Formula & Case & Method & Remark & Energy of the +2/+1 transition level relative to the valence-band edge of GaAs [eV] \\
\hline
regular As-As bond with added 2 H near the interface of Al2O3 on As-terminated GaAs(001) & interface 1 (Al2O3 on the upper As-terminated GaAs(001) face), 1.0 Å into the GaAs & HSE06 & one site in one model; one charge is only metastable; the passivant doesn't stay bonded at the defect; the defect moves or rebonds away from this site; its depth differs with its charge; this method missed its lab check & -1.63 \\